First-principles data

Within r2SCAN+rVV10, C6H4ClIO (P21/c, no. 14) is found to have a 5p orbital population per I atom (occupied states) of 4.9, a band center ε_5p − E_VBM of occupied I states of -1.69 eV, a 3p orbital population per Cl atom (occupied states) of 5.0 and a band center ε_3p − E_VBM of occupied Cl states of -3.31 eV.

SrRu4P3 (P4/mmm) was studied in r2SCAN meta-GGA, where its 4d orbital population per Ru atom (occupied states) equals 7.5, its occupied Ru 4d band centre relative to EF equals -2.66 eV, its 3p orbital population per P atom (occupied states) equals 3.5 and its occupied P 3p band centre relative to EF equals -4.78 eV.

ScPt3Ga2 (P63/mmc) was studied in r2SCAN meta-GGA, where its 3d orbital population per Sc atom (occupied states) equals 1.7, its occupied Sc 3d band centre relative to EF equals -2.97 eV, its 5d orbital population per Pt atom (occupied states) equals 9.0, its occupied Pt 5d band centre relative to EF equals -4.03 eV, its 4s orbital population per Ga atom (occupied states) equals 1.2 and its occupied Ga 4s band centre relative to EF equals -7.64 eV.

LaCuAu (P-6m2) was studied in r2SCAN meta-GGA, where its 5d orbital population per Au atom (occupied states) equals 9.6 and its occupied Au 5d band centre relative to EF equals -5.12 eV.

Within r2SCAN+U, MnFeP2O8 (P21/m, no. 11) is found to have a 2p orbital population per O atom (occupied states) of 5.0 and a band center ε_2p − E_VBM of occupied O states of -3.39 eV.

Within r2SCAN meta-GGA, IrCuIn2 intermetallic (Amm2, no. 38) is found to have a 5d orbital population per Ir atom (occupied states) of 8.2, an occupied Ir 5d band centre relative to EF of -2.71 eV, a 3d orbital population per Cu atom (occupied states) of 9.7, an occupied Cu 3d band centre relative to EF of -3.21 eV, a 5s orbital population per In atom (occupied states) of 1.1 and an occupied In 5s band centre relative to EF of -6.18 eV.

LaNi2Zn5 intermetallic (Immm, no. 71) was studied in r2SCAN meta-GGA, where its 3d orbital population per Zn atom (occupied states) equals 10 and its occupied Zn 3d band centre relative to EF equals -7.31 eV.

VRhGa intermetallic (P63/mmc, no. 194) was studied in r2SCAN meta-GGA, where its 3d orbital population per V atom (occupied states) equals 3.9, its occupied V 3d band centre relative to EF equals -1.76 eV, its 4d orbital population per Rh atom (occupied states) equals 8.4, its occupied Rh 4d band centre relative to EF equals -3.06 eV, its 4s orbital population per Ga atom (occupied states) equals 1.1 and its occupied Ga 4s band centre relative to EF equals -7.67 eV.

nickel copper boride (Ni2CuB) (C2/m, no. 12) was studied in r2SCAN meta-GGA, where its 3d orbital population per Ni atom (occupied states) equals 8.8, its occupied Ni 3d band centre relative to EF equals -2.35 eV, its 3d orbital population per Cu atom (occupied states) equals 9.7, its occupied Cu 3d band centre relative to EF equals -2.84 eV, its 2p orbital population per B atom (occupied states) equals 2.8 and its occupied B 2p band centre relative to EF equals -5.51 eV.

barium magnesium silver germanide (BaMgAgGe2) (I-4m2, no. 119) was studied in r2SCAN meta-GGA, where its 4p orbital population per Ge atom (occupied states) equals 3.7 and its occupied Ge 4p band centre relative to EF equals -2.24 eV.

Within r2SCAN+rVV10, yttrium gold tin telluride (YAuSnTe3) (P21/m, no. 11) is found to have a 5s orbital population per Te atom (occupied states) of 1.8, a band center ε_5s − E_VBM of occupied Te states of -11.25 eV, a 5p orbital population per Te atom (occupied states) of 4.5 and a band center ε_5p − E_VBM of occupied Te states of -2.61 eV.

LaMgCu2 intermetallic (P63/mmc, no. 194) was studied in r2SCAN meta-GGA, where its 5d orbital population per La atom (occupied states) equals 2.7, its occupied La 5d band centre relative to EF equals -1.92 eV, its 4f orbital population per La atom (occupied states) equals 0.2, its occupied La 4f band centre relative to EF equals -1.74 eV, its 3d orbital population per Cu atom (occupied states) equals 9.7 and its occupied Cu 3d band centre relative to EF equals -3.13 eV.

Na3Ca2PaTe6 (C2/m) was studied in r2SCAN+rVV10, where its 6d orbital population per Pa atom (occupied states) equals 2.8, its 5f orbital population per Pa atom (occupied states) equals 1.7, its band center ε_5f − E_VBM of occupied Pa states equals -0.62 eV, its 5s orbital population per Te atom (occupied states) equals 1.8, its band center ε_5s − E_VBM of occupied Te states equals -9.70 eV and its 5p orbital population per Te atom (occupied states) equals 4.9.

LiNaGe4O9 (Pca21, no. 29) was studied in r2SCAN meta-GGA, where its 4s orbital population per Ge atom (occupied states) equals 0.6, its band center ε_4s − E_VBM of occupied Ge states equals -7.53 eV, its 4p orbital population per Ge atom (occupied states) equals 1.0, its band center ε_4p − E_VBM of occupied Ge states equals -4.33 eV, its 2p orbital population per O atom (occupied states) equals 5.1 and its band center ε_2p − E_VBM of occupied O states equals -2.46 eV.

MnRhAu2 intermetallic (I-4m2, no. 119) was studied in r2SCAN meta-GGA, where its 3d orbital population per Mn atom (occupied states) equals 5.5, its occupied Mn 3d band centre relative to EF equals -3.01 eV, its 4d orbital population per Rh atom (occupied states) equals 8.6, its occupied Rh 4d band centre relative to EF equals -1.66 eV, its 5d orbital population per Au atom (occupied states) equals 9.7 and its occupied Au 5d band centre relative to EF equals -4.63 eV.

Within r2SCAN+rVV10, CaRbICl2 (P4/mmm, no. 123) is found to have a 4p orbital population per Rb atom (occupied states) of 6.0, a band center ε_4p − E_VBM of occupied Rb states of -9.43 eV, a 5p orbital population per I atom (occupied states) of 5.7, a band center ε_5p − E_VBM of occupied I states of -0.67 eV, a 3p orbital population per Cl atom (occupied states) of 5.8 and a band center ε_3p − E_VBM of occupied Cl states of -1.40 eV.